crystal & space group & case & theory & result \\
\hline
Ag1 Ni2 Sn1 & Ama2 & at 8 GPa & r2SCAN & first-shell Sn bond distance (max.) 2.812 angstrom; volume strain ε$_{V}$ -4.785 % \\
TlI-type SnS & - & (001) biaxial strain, ε = +2% & HSE06 & first-shell Sn bond distance (max.) 2.917 angstrom; relative change in the (001) interplanar spacing -1.004 % \\
Ag1 S3 Sn1 Tl1 & Cmcm & - & r2SCAN & first-shell Sn bond distance (max.) 3.026 angstrom \\
C2 Ge5 Si1 Sn2 & Cm & (001) biaxial strain, ε = +2% & r2SCAN & first-shell Sn bond distance (max.) 2.666 angstrom; relative change in the (001) interplanar spacing -1.273 % \\